Computed values

Coᵢ in monoclinic HfO₂ (total magnetic moment 2 μB for q = +1 and 1 μB for q = 0, metastable configuration at q = 0) was studied in DD-r2SCAN (remark: a lower electronic state was found; such values missed their lab check), where its Franck–Condon relaxation energy in charge state +1 after a vertical transition from charge state 0 equals 1.08 eV, its Huang–Rhys factor S for relaxation in charge state +1 from the geometry of charge state 0 equals 44, its accepting-mode phonon energy ħΩ for charge state +1, along the +1/0 configuration coordinate equals 20 meV, its Franck–Condon relaxation energy in charge state 0 after a vertical transition from charge state +1 equals 1.14 eV, its Huang–Rhys factor S for relaxation in charge state 0 from the geometry of charge state +1 equals 41 and its accepting-mode phonon energy ħΩ for charge state 0, along the +1/0 configuration coordinate equals 23 meV.